Within GGA-PBEsol, Hg2ZnTe3 (No. 5) (+1% equibiaxial strain in (100)) is found to have a calculated minimum direct band gap of 0.756 eV. SnSi7C8 (No. 160) was studied in GFN1-xTB (tight binding), where its harmonic average of the effective mass of holes over crystal directions equals 1.571 mₑ. LaPt3B (P6/mmm) was studied in r²SCAN, where its mean density of states in a window of roughly ±0.2 eV centred on E_F equals 0.401 states/eV per atom. Pd2AuIn (Fm-3m) was studied in PET-MAD-S 1.6 (machine-learned potential), where its ΔE_f equals -0.45 eV per atom. cubic BaSnO3 (No. 221) (+0.5% strain applied along the [001] axis) was studied in rigid-ion Morse (force field), where its total energy per atom referenced to zero strain equals 0.231 meV/atom and its longitudinal stress in uniaxial tension (+) or compression (−) equals 1.049 GPa. Within PET-OMAD-S (machine-learned potential), TaMoN2 (No. 44) (+1.2% strain applied along the [010] axis) is found to have a total energy per atom referenced to zero strain of 2.522 meV/atom and a longitudinal stress in uniaxial tension (+) or compression (−) of 6.667 GPa. CuAu-ordered GaInP2 (P-4m2) (+1.6% biaxial strain in the (001) plane) was studied in GGA-PBEsol, where its total energy per atom referenced to zero strain equals 3.682 meV/atom and its average of the two in-plane principal stresses (tension taken as positive) equals 1.658 GPa. Within r²SCAN, HfPdTe2S2 (No. 10) is found to have a mean density of states in a window of roughly ±0.2 eV centred on E_F of 0.228 states/eV per atom. Within GGA-PBE, Ti3C2Ge MAX phase is found to have a mean density of states in a window of roughly ±0.4 eV centred on E_F of 0.307 states/eV per atom. Within GGA-PBE, CoFeNi2 (No. 99) (+2% strain applied along the [001] axis) is found to have a net magnetic moment μ of 1.38 Bohr magnetons per atom. Mg2CdZnO4 (No. 6) (-1.6% equibiaxial strain in (001)) was studied in GGA-PBE, where its unit-cell parameter a equals 5.304 Å, its b-axis length equals 3.307 Å, its c-axis lattice parameter equals 5.990 Å, its crystallographic density D_x equals 4.590 g/cm^3, its average nearest-neighbor distance ⟨d_NN⟩ equals 2.003 Å and its shortest bond length from Zn to its first coordination sphere equals 1.984 Å. Ta2ZrCN2 (No. 6) was studied in MACE-MPA-0 (machine-learned potential) (remark: without LO-TO splitting), where its highest Γ-point phonon frequency equals 544 cm^-1. Within GFN1-xTB (tight binding), Si3Ge2Sn (No. 44) (+0.5% equibiaxial strain in (001)) is found to have an atomic volume of 24.3 A^3/atom. Within r²SCAN, In4GaB3N8 (P3m1) is found to have a crystallographic density D_x of 6.143 g/cm^3, an average nearest-neighbor distance ⟨d_NN⟩ of 1.794 Å, a unit-cell parameter a of 3.156 Å, a c-axis lattice parameter of 21.10 Å and a mean bond length between the B site and its 4 nearest neighbours of 1.794 Å. Co3NiSi8 (No. 65) was studied in GGA-PBEsol, where its ΔE_f equals -0.58 eV per atom. Within MACE-MPA-0 (machine-learned potential), MgCuSSe (P3m1) is found to have an elastic stiffness coefficient c44 of 7.22 GPa, a ν_VRH of 0.408, a polycrystalline longitudinal elastic wave velocity v_l of 4.300 km s⁻¹, a polycrystalline transverse sound velocity of 1.695 km s⁻¹ and a Θ_D (elastic) of 202.8 K.